Calculated properties

Calculations on solid Mn(C13H9)(CO)3 (C13H9 has SMILES c1ccc2c(c1)cc1cccc[c-]12) (molecular crystal, P212121, Z = 8 (primitive cell)) with r2SCAN-D4//rev-vdW-DF2 (remark: the same calculation in rev-vdW-DF2 missed its lab check on differences between like compounds) yield a static sublimation energy (no vibrations) of 103.3 kJ/mol, a sublimation enthalpy at 298 K (estimated as the static energy minus 2RT) of 98.3 kJ/mol and a D4 dispersion part of the static sublimation energy of 64.0 kJ/mol.
With r2SCAN-D4//rev-vdW-DF2, we obtain for the sublimation 1/2 Cr2(C11H19N2)4(s) → CrC22H38N4(g) (C11H19N2 has SMILES CC(C)(C)c1cc(C(C)(C)C)[n-]n1) (molecular crystal, space group P2/c, 4 formula units per primitive cell) (remark: the same calculation in rev-vdW-DF2 missed its lab check on differences between like compounds; the crystal's bond lengths may be wrong, to judge by measurements) a static sublimation energy (no vibrations) of 208.7 kJ/mol and a sublimation enthalpy at 298 K (estimated as the static energy minus 2RT) of 203.7 kJ/mol.
Calculations on the sublimation 1/2 Li2(C11H26N3)2(s) → LiC11H26N3(g) (C11H26N3 has SMILES CN(C)CCN(C)CC[N-]C(C)(C)C) (molecular solid with P21/c symmetry, 4-formula-unit primitive cell, idealized ordered version of a disordered crystal) with r2SCAN+rVV10//rev-vdW-DF2 (remark: the same calculation in rev-vdW-DF2 missed its lab check on differences between like compounds) yield a static sublimation energy (no vibrations) of 146.6 kJ/mol and a sublimation enthalpy at 298 K (estimated as the static energy minus 2RT) of 141.6 kJ/mol.
With PBE0-D4//rev-vdW-DF2, we obtain for the sublimation 1/2 Hg2(S2CNEt2)4(s) → HgC10H20N2S4(g) (molecular crystal, SG P21/c, 2 f.u./primitive cell) (remark: the same calculation in rev-vdW-DF2 missed its lab check on differences between like compounds) a static sublimation energy (no vibrations) of 152.5 kJ/mol and a sublimation enthalpy at 298 K (estimated as the static energy minus 2RT) of 147.5 kJ/mol.
With rev-vdW-DF2, we obtain for the sublimation In2(C7H16NO)2(tBu)4(s) → In2(C7H16NO)2(tBu)4(g) (C7H16NO has SMILES CC(C)(C)NCCC[O-]) (molecular crystal, space group C2/c, 4 formula units per primitive cell, hypothetical packing copied from the Ga analogue, an ordered model of a disordered crystal) (remark: this method missed its lab check on differences between like compounds; this functional's sublimation energies depend on the pseudopotentials) a static sublimation energy (no vibrations) of 172.6 kJ/mol, a sublimation enthalpy at 298 K (estimated as the static energy minus 2RT) of 167.6 kJ/mol, an energy to separate the crystal into unrelaxed molecules of 197.4 kJ/mol and an energy change of a free molecule on relaxing from its shape in the crystal of -24.9 kJ/mol.
With r2SCAN-D4//rev-vdW-DF2, we obtain for the sublimation Ho(O2CtBu)3(s) → Ho(O2CtBu)3(g) (chain structure, space group P63/m, an ordered model of a disordered crystal) (remark: the same calculation in rev-vdW-DF2 missed its lab check on differences between like compounds; the volume may be wrong, to judge by measurements) a static sublimation energy (no vibrations) of 253.3 kJ/mol, a sublimation enthalpy at 298 K of 247.0 kJ/mol and a D4 dispersion part of the static sublimation energy of 82.7 kJ/mol.
Calculations on solid Co(phen)(acac)2 (molecular crystal, space group Pbcn, 4 formula units per primitive cell) with PBE0-D4//rev-vdW-DF2 (remark: the same calculation in rev-vdW-DF2 missed its lab check on differences between like compounds) yield a static sublimation energy (no vibrations) of 176.9 kJ/mol, a sublimation enthalpy at 298 K (estimated as the static energy minus 2RT) of 171.9 kJ/mol and a D4 dispersion part of the static sublimation energy of 167.5 kJ/mol.
Calculations on solid Fe(C12H20P)2 (C12H20P has SMILES CCc1[p-]c(CC)c(CC)c1CC) (molecular crystal, SG C2/c, 4 f.u./primitive cell) with r2SCAN+rVV10//rev-vdW-DF2 (remark: the same calculation in rev-vdW-DF2 missed its lab check on differences between like compounds) yield a static sublimation energy (no vibrations) of 155.3 kJ/mol and a sublimation enthalpy at 298 K (estimated as the static energy minus 2RT) of 150.3 kJ/mol.
With rev-vdW-DF2, we obtain for solid Co(C10H16)(C5Me5) (C10H16 has SMILES CC1=C(C)C(C)C(C)=C1C) (molecular crystal, space group Pbca, 8 formula units per primitive cell, hypothetical packing copied from the Rh analogue) (remark: this method missed its lab check on differences between like compounds; this functional's sublimation energies depend on the pseudopotentials) a static sublimation energy (no vibrations) of 106.3 kJ/mol, a sublimation enthalpy at 298 K (estimated as the static energy minus 2RT) of 101.4 kJ/mol, an energy to separate the crystal into unrelaxed molecules of 110.6 kJ/mol and an energy change of a free molecule on relaxing from its shape in the crystal of -4.2 kJ/mol.
Calculations on solid Fe(C15H23Si2)2 (C15H23Si2 has SMILES C[Si](C)(C)c1cc([Si](C)(C)C)[c-]2ccccc12) (molecular crystal, space group P21/c, 4 formula units per primitive cell) with rev-vdW-DF2 (remark: this method missed its lab check on differences between like compounds; this functional's sublimation energies depend on the pseudopotentials) yield a static sublimation energy (no vibrations) of 150.5 kJ/mol, a sublimation enthalpy at 298 K (estimated as the static energy minus 2RT) of 145.5 kJ/mol, an energy to separate the crystal into unrelaxed molecules of 159.6 kJ/mol and an energy change of a free molecule on relaxing from its shape in the crystal of -9.1 kJ/mol.
Calculations on the sublimation Al2(C5H10N)2(Me)4(s) → Al2(C5H10N)2(Me)4(g) (C5H10N has SMILES [NH-]C1CCCC1) (molecular crystal, P41212, Z = 4 (primitive cell)) with r2SCAN+rVV10//rev-vdW-DF2 (remark: the same calculation in rev-vdW-DF2 missed its lab check on differences between like compounds) yield a static sublimation energy (no vibrations) of 125.7 kJ/mol and a sublimation enthalpy at 298 K of 122.7 kJ/mol.
With r2SCAN+rVV10//rev-vdW-DF2, we obtain for solid Re(Et)O3 (molecular crystal, SG P21/c, 4 f.u./primitive cell) (remark: the same calculation in rev-vdW-DF2 missed its lab check on differences between like compounds) a static sublimation energy (no vibrations) of 81.3 kJ/mol and a sublimation enthalpy at 298 K of 77.0 kJ/mol.
With PBE0-D4//rev-vdW-DF2, we obtain for the sublimation Co2(C8H17N2)4(s) → Co2(C8H17N2)4(g) (C8H17N2 has SMILES CC[N-]C(C)=NC(C)(C)C) (molecular crystal, space group P21/c, 4 formula units per primitive cell) (remark: the same calculation in rev-vdW-DF2 missed its lab check on differences between like compounds) a static sublimation energy (no vibrations) of 156.0 kJ/mol, a sublimation enthalpy at 298 K (estimated as the static energy minus 2RT) of 151.1 kJ/mol and a D4 dispersion part of the static sublimation energy of 174.7 kJ/mol.
Calculations on solid Lu(C15H26NSi)(C4H14NSi2)2 (C15H26NSi has SMILES Cc1c(C)c(C)[c-]([Si](C)(C)N2CCCC2)c1C, C4H14NSi2 has SMILES C[SiH](C)[N-][SiH](C)C) (molecular crystal, SG P21/c, 4 f.u./primitive cell) with rev-vdW-DF2 (remark: this method missed its lab check on differences between like compounds; this functional's sublimation energies depend on the pseudopotentials) yield a static sublimation energy (no vibrations) of 167.1 kJ/mol, a sublimation enthalpy at 298 K (estimated as the static energy minus 2RT) of 162.1 kJ/mol, an energy to separate the crystal into unrelaxed molecules of 178.7 kJ/mol and an energy change of a free molecule on relaxing from its shape in the crystal of -11.7 kJ/mol.
With r2SCAN-D4//rev-vdW-DF2, we obtain for solid-phase Fe(C6H4NS)(C5H5) (molecular crystal in the Pnma structure, primitive cell containing 4 formula units) (remark: the same calculation in rev-vdW-DF2 missed its lab check on differences between like compounds) a static sublimation energy (no vibrations) of 99.6 kJ/mol, a sublimation enthalpy at 298 K of 94.1 kJ/mol and a D4 dispersion part of the static sublimation energy of 55.5 kJ/mol.
With r2SCAN+rVV10//rev-vdW-DF2, we obtain for solid Fe(C7H9O2)3 (C7H9O2 has SMILES CC(=O)C1=C([O-])CCC1) (hypothetical molecular crystal isostructural with its aluminum counterpart, space group P21/c, 4 formula units per primitive cell) (remark: the same calculation in rev-vdW-DF2 missed its lab check on differences between like compounds) a static sublimation energy (no vibrations) of 199.7 kJ/mol and a sublimation enthalpy at 298 K (estimated as the static energy minus 2RT) of 194.7 kJ/mol.
With PBE0-D4//rev-vdW-DF2, we obtain for solid Fe(C19H33)(C5H5) (C19H33 has SMILES CCCCCCCCCCCCCCc1ccc[cH-]1) (molecular crystal, SG C2/c, 4 f.u./primitive cell) (remark: the same calculation in rev-vdW-DF2 missed its lab check on differences between like compounds) a static sublimation energy (no vibrations) of 156.2 kJ/mol, a sublimation enthalpy at 298 K (estimated as the static energy minus 2RT) of 151.2 kJ/mol and a D4 dispersion part of the static sublimation energy of 178.8 kJ/mol.
With rev-vdW-DF2, we obtain for solid C3H6AsN (SMILES C[As](C)C#N) (molecular crystal, SG P-1, 2 f.u./primitive cell) (remark: this method missed its lab check on differences between like compounds; this functional's sublimation energies depend on the pseudopotentials) a static sublimation energy (no vibrations) of 74.8 kJ/mol, a sublimation enthalpy at 298 K of 69.7 kJ/mol, an energy to separate the crystal into unrelaxed molecules of 76.5 kJ/mol and an energy change of a free molecule on relaxing from its shape in the crystal of -1.6 kJ/mol.